Simulation summary

* amorphous La2Si2O7, reaction Si-O + HCl → Si-Cl + H-O of one molecule with one Si-O bond, at one 1.69 Å bond picked as typical, with the attacked Si bonded to 4 O, and the leaving O to 2 Si and 1 La at angles of 90° and 135° to the bond, at the transition state: r2SCAN+rVV10 (remark: a learned potential made the glass; other bonds change too; the highest of 3 saddles; leaves out any barrier to the bond's final parting) imaginary wavenumber with the rest of the glass held still 454 cm-1, distance from the attacked Si to the leaving O 1.66 Å, distance from the attacked Si to the molecule's Cl 3.13 Å, distance from the molecule's Cl to the transferred H 1.30 Å, distance from the leaving O to the transferred H 2.02 Å